| crystal | symmetry | case | method | remark | result |
|---|---|---|---|---|---|
| zinc-blende GaAs | F-43m | F on As's site, neutral, F relaxed off the site, like an interstitial beside a vacancy, 1e20 defects/cm³ | HSE06 (partly with r²SCAN force constants) + T-matrix and Boltzmann transport | the same calculation in r2SCAN missed its lab check | mean phonon-defect scattering rate from the force-constant change alone (0.5 THz) 0.11 ns⁻¹; mean phonon-defect scattering rate from the force-constant change alone (1 THz) 2.5 ns⁻¹; mean phonon-defect scattering rate from the force-constant change alone (1.5 THz) 49 ns⁻¹; mean phonon-defect scattering rate from the force-constant change alone (2 THz) 85 ns⁻¹; mean phonon-defect scattering rate from the force-constant change alone (3 THz) 83 ns⁻¹; mean phonon-defect scattering rate from the force-constant change alone (4 THz) 120 ns⁻¹ |
| bare W(110) surface | - | reaction Mo(NtBu)2(NMe2)2 → Mo(NtBu)(NMe2)2* + NtBu* (Mo(NtBu)2(NMe2)2 = bis(tert-butylimido)bis(dimethylamido)molybdenum) at a full inhibitor layer of 3-hexyne (bound by hexyne → C6H9* + ½ H2; 3.4 per nm²), less one molecule per cell,, 1.48 nm² cell, gas at 10 Pa | transition-state theory on rev-vdW-DF2//r²SCAN+rVV10 | not checked against measurements; from a constrained structure, not a true saddle; the final products' energy is unknown; with estimated vibrations | log10 of the net rate per site in s⁻¹, ignoring competing reactions (150 °C) -57.7; log10 of the net rate per site in s⁻¹, ignoring competing reactions (250 °C) -47.9; log10 of the net rate per site in s⁻¹, ignoring competing reactions (350 °C) -41.3 |
| butanal adsorbed on hydroxylated monoclinic HfO2(-111), with 2.3 terminal OH and 2.3 bridging OH per nm² | - | coverage 0.76 per nm², intact | r²SCAN+rVV10 | a bond of the surface opens | shortest bond from adsorbate O to surface Hf 2.02 Å; shortest bond from adsorbate C to surface O 1.46 Å; largest change in C-O bond length on adsorption 0.163 Å; largest change in C-C bond length on adsorption 0.021 Å; largest change in C-H bond length on adsorption -0.014 Å |
| Hf-substitutional W in freestanding ML 1T-HfS<sub>2</sub> | - | - | rev-vdW-DF2 | - | most stable charge with Fermi level in mid gap 0.00 e |
| amorphous Al2O3 with 7.2 OH per nm² | - | Si atom (bonded to 3 Cl and Si) of intact adsorbed Si2Cl6, coverage 0.90 per nm² | PBEsol ΔSCF on r²SCAN+rVV10 geometries | not checked against measurements; one small patch, and a learned potential made the glass; the surface is metastable, as it has a lower form; a bond of the surface opens | core-level Si 2p3/2 binding-energy shift (relative to Si bonded to 3 Cl and Si in gaseous Si2Cl6) -1.62 eV |
| reaction TiCpCl3* + H* → TiCl3* + CpH* on Si-terminated TiSi(210) (axes b < c < a) | - | - | r²SCAN+rVV10//rev-vdW-DF2 | the same calculation in rev-vdW-DF2 missed its lab check; the saddle is only one stage's, and another may be higher; a lower path, on which other bonds change too, may exist; a much lower path may exist; DFT didn't follow the whole path | activation barrier from the separately adsorbed reactants 1.49 eV |
| beta-gallium(III) oxide | C2/m, monoclinic | complex formed by a native O interstitial and Al on the Ga site, charge -1, spin 1/2, on the Ga site with 6 O at a mean 2.00 Å, about C1 symmetry, nucleus: Ga with 5 O at 1.86 to 1.99 Å, 1.99 Å from the atom with the most spin | PBEsol on HSE06 geometries | this charge is never the stable one; the isotropic part lacks core polarization | isotropic ⁶⁹Ga hyperfine coupling a -66.8 MHz; axial ⁶⁹Ga hyperfine coupling b (A∥ = a + 2b) -0.70 MHz |
| H<sub>2</sub>S over fluorinated c-Y<sub>2</sub>O<sub>3</sub>(111) (bixbyite, 9.3 F per nm²) | - | coverage 0.52 per nm², intact | rev-vdW-DF2//r²SCAN+rVV10 | not checked against measurements; one of several forms of this termination; at best metastable, as a reacted form is lower in r2SCAN+rVV10 | adsorption energy (negative if bound) -0.46 eV |
| IrSi | Pnma | Ir on Si's site paired with one Si vacancy | RPBE | the same calculation in r2SCAN missed its lab check on diffusion in compounds; the perfect crystal would probably distort at 0 K; the crystal distorts easily, so it may depend on the cell; may not be converged with the cell's size | activation energy of diffusion, formation plus migration (along b, stoichiometric crystal at 300 °C) 3.70 eV |
| BN | F-43m | Sb on B's site, neutral, 1e20 defects/cm³ | HSE06 (partly with r²SCAN force constants) + T-matrix and Boltzmann transport | the same calculation in r2SCAN missed its lab check; from a small supercell, whose images affect the defect strongly | lattice thermal conductivity at 200 K 314 W/(m K); lattice thermal conductivity at 400 K 213 W/(m K); lattice thermal conductivity at 600 K 198 W/(m K) |
| splitting of CH<sub>3</sub>C(O)<sub>2</sub>CHC(C)O* into co-products CH<sub>3</sub>C(CH)(O)O* and CCO* on the (10-11) face of ruthenium | - | - | optB88-vdW//rev-vdW-DF2 | the same calculation in rev-vdW-DF2 missed its lab check | activation barrier from the adsorbed reactant 1.13 eV |
| O vacancy with added 2 F near the interface of orthorhombic Hf0.5Zr0.5O2(100) on amorphous SiO2 | - | 0.3 Å into the orthorhombic Hf0.5Zr0.5O2 from interface 1 | r2SCAN | one site in one model; the defect moves or rebonds away from this site; not checked against measurements | binding energy (positive if bound) relative to 2 free F atoms (charge +2 before and after) 5.51 eV; binding energy (positive if bound) relative to 2 free F atoms (Fermi level at the VBM of orthorhombic Hf0.5Zr0.5O2) 5.51 eV |
| amorphous InGaZnO4 | - | Zn atom (bonded to 4 O; 2.39 Å from the defect) at interstitial H (charge +1; as a hydroxyl; nearest metals Zn at 2.2 Å, Zn at 2.4 Å, In at 2.5 Å, Ga at 2.7 Å and Ga at 2.8 Å) | LAK on r²SCAN geometries | such values missed their lab check; a learned potential made the glass | quadrupole coupling C_Q of ⁶⁷Zn 31.6 MHz |
| 4H-silicon carbide | P6<sub>3</sub>mc, hexagonal | complex formed by O on the C site and As on the Si site, 4H polytype, charge +1, on the C site with 4 Si at 1.88 to 1.90 Å and the Si site with 4 C at 1.88 to 1.89 Å, atom: As with 3 C at 1.95 to 1.97 Å, part of the defect | r2SCAN | - | Bader charge of As (ground state) 0.78 e |
| bare Mo(110) surface | - | reaction [C5H7O2]* + Mo(C6H6)2 → [C5H7O2]Mo(C6H6)* + C6H6 at a full inhibitor layer of acetylacetone (enol) (bound by Hacac → C5H7O2* + ½ H2; 3.3 per nm²), less one molecule per cell,, 1.54 nm² cell | optB88-vdW//r²SCAN+rVV10 | not checked against measurements; from a constrained structure, not a true saddle; the constraint may raise the top | activation barrier (from the adsorbed state) 2.49 eV |
| t-Hf<sub>0.5</sub>Zr<sub>0.5</sub>O<sub>2</sub>:Ca (P42/nmc) with 3.12% Ca on the cation sublattice and 1.56% charge-compensating V_O on the O sublattice | - | clamped to the polar phase's (001) plane at -3% biaxial strain, in its own lowest orientation, one quasi-random Zr16Hf15CaO63 cell | LDA | not checked against measurements | mean optical permittivity 5.35 |